First-principles data

At the LDA level, Sc2Ag3 in I4/mmm shows an average DOS within approximately ±0.2 eV of the Fermi level of 0.658 states/eV per atom.

At the PBEsol level, NbCo$_{5}$ in P$\bar{6}$2m, No. 189 shows an average DOS within approximately ±0.2 eV of the Fermi level of 1.060 states/eV per atom, a spin polarisation in the vicinity of the Fermi level of -28.14 %, a Voigt–Reuss–Hill shear modulus of 105.2 GPa, a Hill-averaged Young's modulus of 275.8 GPa, a single-crystal elastic constant C11 of 370.6 GPa and a single-crystal elastic constant C12 of 194.8 GPa.

According to WC+SOC, ScPt$_{2}$Ag in P4/mmm, No. 123 (remark: doubtful) has an average DOS within approximately ±0.2 eV of the Fermi level of 0.325 states/eV per atom and a mean magnitude of the group velocity on the Fermi surface of 3.673 10⁵ m/s.

According to OFR2, Cu$_{3}$Ni$_{3}$Sn$_{2}$ in Fmmm, No. 69 (+3% isotropic strain within the (100) plane) has an average DOS within approximately ±0.2 eV of the Fermi level of 0.574 states/eV per atom.

At the r2SCAN level, MnCd$_{3}$O$_{4}$ in Pmmm, No. 47 (cell parameters taken from MgCd$_{3}$O$_{4}$) shows an average DOS within approximately ±0.2 eV of the Fermi level of 0.109 states/eV per atom, a spin polarisation in the vicinity of the Fermi level of 89.57 % and a largest local magnetic moment (spin contribution) of 4.390 Bohr magnetons.

At the PBEsol level, V$_{6}$AlGe in Amm2, No. 38 shows an average DOS within approximately ±0.2 eV of the Fermi level of 0.778 states/eV per atom, a Voigt–Reuss–Hill shear modulus of 79.25 GPa, a Hill-averaged Young's modulus of 208.2 GPa, a polycrystalline Poisson's ratio ν (Hill average) of 0.313, a polycrystalline longitudinal sound velocity of 6.778 km s⁻¹ and a speed of sound (shear waves, polycrystal) of 3.534 km s⁻¹.

At the WC level, TiS$_{2}$ in I4$_{1}$/amd, No. 141 shows an average DOS within approximately ±0.2 eV of the Fermi level of 0.170 states/eV per atom.

According to WC, ReRh$_{2}$ in Cmcm, No. 63 has an average DOS within approximately ±0.2 eV of the Fermi level of 0.640 states/eV per atom.

According to r2SCAN, TiNiP in P6$_{3}$/mmc, No. 194 has an average DOS within approximately ±0.2 eV of the Fermi level of 0.637 states/eV per atom, an unscreened plasma energy averaged over polarisation directions of 3.705 eV, an ab-plane unscreened plasma frequency of 3.424 eV, a ħω_p,c of 4.211 eV, a direction-averaged ρλ of 11.92 10⁻¹⁶ Ω m² and an in-plane ρ$_{0}$ × λ (⊥ c) of 13.43 10⁻¹⁶ Ω m².

According to r2SCAN, V$_{4}$Cr in I4/m, No. 87 has an average DOS within approximately ±0.2 eV of the Fermi level of 1.345 states/eV per atom, a Voigt–Reuss–Hill shear modulus of 33.15 GPa, a Hill-averaged Young's modulus of 94.41 GPa, a single-crystal elastic constant C11 of 277.4 GPa, a single-crystal elastic constant C12 of 186.3 GPa and a single-crystal elastic constant C13 of 153.1 GPa.

According to LDA, TiCu$_{2}$ in P6/mmm, No. 191 has an average DOS within approximately ±0.2 eV of the Fermi level of 0.697 states/eV per atom, a mean magnitude of the group velocity on the Fermi surface of 4.092 10⁵ m/s, a Voigt–Reuss–Hill shear modulus of 68.11 GPa, a Hill-averaged Young's modulus of 180.1 GPa, a single-crystal elastic constant C11 of 300.3 GPa and a single-crystal elastic constant C12 of 135.7 GPa.

At the AM05 level, Mo$_{3}$WN$_{4}$ in P$\bar{6}$m2, No. 187 shows an average DOS within approximately ±0.2 eV of the Fermi level of 0.518 states/eV per atom.